DFT results

formula, symmetry, functional, heat of formation [eV per atom]
LiBiUS4, Imma, r2SCAN+rVV10, -1.24
GaC3H7S2, P-1, r2SCAN+rVV10, -0.22
Mn2Rh5InB2, P4/mbm, r2SCAN, -0.51
BaRhIrB2, I-4m2, r2SCAN, -0.60
AgAuF7, Pnma, r2SCAN, -1.15
Ca5Zn2Sb, I4/mcm, r2SCAN, -0.50
Rb4YI7, C2/m, r2SCAN+rVV10, -1.63
ScRe2, P63/mmc, r2SCAN, -0.38
PtPS, P2_13, r2SCAN, -0.52
AuScTe2, P2_1/c, r2SCAN+rVV10, -0.84
LiTl3Cl6, P2_1/c, r2SCAN+rVV10, -1.31
Cu3ZnCr4O12, Im-3, r2SCAN+U, -1.55
LiGd3SiS7, P63, r2SCAN, -1.90
K2PbVCl8, P2/m, r2SCAN+U+rVV10, -1.54
C10H9ClN4S, P-1, r2SCAN+rVV10, 0.03
Na2VSiO4(CO3), P2_1/m, r2SCAN+U, -2.34
Sr6Br5Cl7, Amm2, r2SCAN+rVV10, -2.65
Pt8Ga2As, P4/mmm, r2SCAN, -0.41
C15H19AuClN3O, P2_1, r2SCAN+rVV10, -0.12
Rb2PdCrS4, Fddd, r2SCAN+rVV10, -0.94
C2H6N4O, P2_1/c, r2SCAN+rVV10, -0.38
Y4O4S3, Amm2, r2SCAN, -3.17
Ag3SiS4, Pmn2_1, r2SCAN, -0.36
FeCo14Ir, Amm2, r2SCAN, 0.01
Co3Te2Se2, C2/m, r2SCAN, -0.18
Mo12CoSi3, Pmmm, r2SCAN, -0.22
Sr2VS4, Pnn2, r2SCAN+rVV10, -1.79
Zr9S2, I4_1/amd, r2SCAN, -0.69
MnNiIr2, I4/mmm, r2SCAN, -0.20
ZnIn7, Fm-3m, r2SCAN, 0.06
Ni5Ga6, Immm, r2SCAN, -0.37
C6H8CdN6O6, P21/c, r2SCAN+rVV10, -0.58